DFT results

compound & system & functional & remark & result \\
\hline
amorphous SiOCN with 11% H (modelled as Si40O40N18C10H14) & reaction Si-O + H2S → Si-SH + H-O of one molecule with one Si-O bond, at one 1.68 Å bond picked for a low product, with the attacked Si bonded to 2 O, 1 N and 1 C, and the leaving O to 2 Si at an angle of 153° to the bond, at the transition state & r2SCAN+rVV10 & the glass is a bond-switching model & Bader atomic charge Q of the attacked silicon centre 2.80 e; Bader charge on the leaving O atom -1.51 e; Bader charge on the S atom of the molecule -0.47 e; Bader charge q(H) of the transferred atom 0.56 e \\
carbon-doped oxide (SiCOH) with one CH3 per Si (amorphous Si$_{22}$C$_{22}$O$_{33}$H$_{66}$ model) & reaction Si-O + CH3OH → Si-OCH3 + H-O of one molecule with one Si-O bond, one 1.63 Å bond taken as typical, glass before the molecule comes: attacked Si with 3 O and 1 C neighbours, leaving O with 2 Si at an angle of 148° to the bond & r2SCAN+rVV10 & the glass is a bond-switching model & Bader atomic charge Q of the attacked silicon centre 3.15 e; Bader charge on the leaving O atom -1.65 e \\
silicon-rich a-SiN:H ([H] = 13 at.%, cell composition Si$_{52}$N$_{56}$H$_{16}$) & reaction Si-H + NH3 → Si-NH2 + H2 of one molecule with one Si-H bond, at one 1.48 Å bond picked as typical, with the attacked Si bonded to H at 1.48, N at 1.75, N at 1.77 and Si at 2.41 Å, and the leaving H to 1 Si, at the transition state & r2SCAN+rVV10 & the glass is a bond-switching model & Bader atomic charge Q of the attacked silicon centre 2.22 e; Bader charge on the leaving H atom -0.50 e; Bader charge on the N atom of the molecule -1.51 e; Bader charge q(H) of the transferred atom 0.37 e \\
hydrogenated amorphous silicon, with 10% H (modelled as H12Si108) & reaction Si-H + CH3OH → Si-OCH3 + H2 of one molecule with one Si-H bond, at one 1.5 Å bond picked as typical, with the attacked Si bonded to H at 1.50, Si at 2.33, Si at 2.35 and Si at 2.48 Å, and the leaving H to 1 Si, at the transition state & r2SCAN+rVV10 & a learned potential made the glass; other bonds change too; the highest of 2 saddles & Bader atomic charge Q of the attacked silicon centre 0.48 e; Bader charge on the leaving H atom -0.54 e; Bader charge on the O atom of the molecule -1.30 e; Bader charge q(H) of the transferred atom 0.61 e \\
non-crystalline SiOₓ of composition x = 1.75 (Si$_{40}$O$_{70}$ cell) & reaction Si-O + HCl → Si-Cl + H-O of one molecule with one Si-O bond, at one 1.62 Å bond picked as typical, with the attacked Si bonded to 3 O and 1 Si, and the leaving O to 2 Si at an angle of 156° to the bond, before the molecule comes & r2SCAN+rVV10 & the glass is a bond-switching model & Bader atomic charge Q of the attacked silicon centre 2.52 e; Bader charge on the leaving O atom -1.63 e \\
amorphous Si$_{46}$N$_{32}$C$_{26}$H$_{28}$ (SiCN:H, [H] = 21 at.%) & reaction Si-H + H2 → Si-H + H2 of one molecule with one Si-H bond, at one 1.49 Å bond picked as typical, with the attacked Si bonded to 1 H, 2 N and 1 C, and the leaving H to 1 Si, at the transition state & r2SCAN+rVV10 & the glass is a bond-switching model; other bonds change too & Bader atomic charge Q of the attacked silicon centre 2.97 e; Bader charge on the leaving H atom -0.35 e; QTAIM charge of the molecule's attacking H atom -0.49 e; Bader charge q(H) of the transferred atom 0.07 e \\
HfSiO$_{4}$ in non-crystalline form & reaction Si-O + H2S → Si-SH + H-O of one molecule with one Si-O bond, at one 1.61 Å bond picked for a low transition state and for a low product, with the attacked Si bonded to 4 O, and the leaving O to 1 Si and 1 Hf at an angle of 137° to the bond, at the transition state & r2SCAN+rVV10 & a learned potential made the glass; other bonds change too; the highest of 2 saddles; the attacked bond doesn't fully break; a higher saddle may lie on the way & Bader atomic charge Q of the attacked silicon centre 3.23 e; Bader charge on the leaving O atom -1.45 e; Bader charge on the S atom of the molecule -0.49 e; Bader charge q(H) of the transferred atom 0.48 e \\
low-density a-SiO$_{2}$ & reaction Si-O + NH3 → Si-NH2 + H-O of one molecule with one Si-O bond, before the reactant molecule is introduced, at a 1.63 Å bond chosen as representative, target Si bound to 4 O, leaving-group O shared by 2 Si with a bridging angle of 136° & r2SCAN+rVV10 & the glass is a bond-switching model & Bader atomic charge Q of the attacked silicon centre 3.26 e; Bader charge on the leaving O atom -1.63 e \\
amorphous SiBCN with 8 at.% H (Si$_{28}$B$_{24}$N$_{54}$C$_{8}$H$_{10}$ model) & reaction Si-N + CH3OH → Si-OCH3 + H-N of one molecule with one Si-N bond, product structure, from one representative bond of length 1.79 Å between the attacked Si (bound to 4 N) and the departing N (bound to 3 Si, at 114° and 132° to the bond) & r2SCAN+rVV10 & the glass is a bond-switching model; other bonds change too; the attacked bond doesn't fully break & Bader atomic charge Q of the attacked silicon centre 3.08 e; Bader charge on the leaving N atom -2.01 e; Bader charge on the O atom of the molecule -1.44 e; Bader charge q(H) of the transferred atom 0.45 e \\
Si$_{32}$C$_{16}$O$_{48}$H$_{32}$ supercell representing OSG (SiCOH) with one CH$_{2}$ bridge per three oxygen bridges & reaction Si-O + H2S → Si-SH + H-O of one molecule with one Si-O bond, at one 1.63 Å bond picked for a low transition state, with the attacked Si bonded to 3 O and 1 C, and the leaving O to 2 Si at an angle of 138° to the bond, before the molecule comes & r2SCAN+rVV10 & the glass is a bond-switching model & Bader atomic charge Q of the attacked silicon centre 3.14 e; Bader charge on the leaving O atom -1.64 e \\